amorphous InGaZnO4 of low density (5.24 g/cm³), Ga atom (bonded to 4 O at 1.80 to 1.89 Å), defect-free, quenched sample 6 by r²SCAN with semicore states (remark: such values missed their lab check; a learned potential made the glass; the sign means little, as η is near 1) => ⁷¹Ga quadrupole coupling C_Q (eQV_zz/h) 16.1 MHz
a-Ga2O3, Ga atom (bonded to 4 O; 2.76 Å from the defect) at interstitial H (charge -1; as a hydroxyl; nearest metals Ga at 2.4 Å, Ga at 2.4 Å, Ga at 2.8 Å, Ga at 3.2 Å and Ga at 3.4 Å) by HSE06 on r²SCAN geometries (remark: such values missed their lab check; a learned potential made the glass; metals trap two of the electrons, and in HSE06 such forms are almost never as stable as charge +1; includes a lasting rearrangement of the glass) => ⁷¹Ga quadrupole coupling C_Q (eQV_zz/h) -7.2 MHz